Compound	Space group	Case	Theory	Remark	Surface energy [J/m²]
CsS2V	#15	(100) surface, slab thickness = 10.2 Å	LDA	doubtful: it includes the strain energy of another functional's geometry	0.28
CaCo2PSi	#107	(100) surface, slab thickness = 5.7 Å	r2SCAN	-	1.78
ordered Cd0.5Hg0.5Se	#8	(010) surface, slab thickness = 10.8 Å	rev-vdW-DF2	doubtful: it includes the strain energy of another functional's geometry	0.35
CuTaTi	#129	(100) surface, slab thickness = 8.0 Å	PBEsol	-	2.42